First-principles data

single Nb adatom at a close-packed step of Pt(100)
functional: transition-state theory on PBEsol with r2SCAN+rVV10's prefactor
remark: the same calculation in r2SCAN+rVV10 missed its lab check on barriers; the adatom is metastable, as it's lower once it enters or rearranges the surface
Γ$_{hop}$ per path on the terrace at 25 °C: 7.4e-19 s⁻¹
Γ$_{hop}$ per path on the terrace at 100 °C: 1.1e-12 s⁻¹
Γ$_{hop}$ per path on the terrace at 250 °C: 1.1e-05 s⁻¹
Γ$_{hop}$ per path on the terrace at 400 °C: 0.090 s⁻¹

a single Au adatom at an A step (with a square microfacet) of Zr(0001)
functional: transition-state theory on RPBE with PBEsol's prefactor
remark: the same calculation in r2SCAN+rVV10 missed its lab check on barriers; the program warned about an electronic state; the slab's magnetism may be an artefact; only a scale, as the barrier is under 3 kT
Γ$_{hop}$ per path on the terrace at 400 °C: 7.6e+10 s⁻¹

single silver adatom at the B-type step edge, with its triangular microfacet, on iridium (111)
functional: transition-state theory on r2SCAN+rVV10
remark: this method missed its lab check on barriers; the program warned about an electronic state
Γ$_{hop}$ per path on the terrace at 25 °C: 1.8e+10 s⁻¹
Γ$_{hop}$ per path on the terrace at 100 °C: 4.2e+10 s⁻¹

a single Sb adatom at a B step (with a triangular microfacet) of Pd(111)
functional: transition-state theory on r2SCAN+rVV10 with PBEsol's prefactor
remark: this method missed its lab check on barriers; the slab's magnetism may be an artefact
Γ$_{hop}$ per path on the terrace at 25 °C: 1.3e+10 s⁻¹
Γ$_{hop}$ per path on the terrace at 100 °C: 3.6e+10 s⁻¹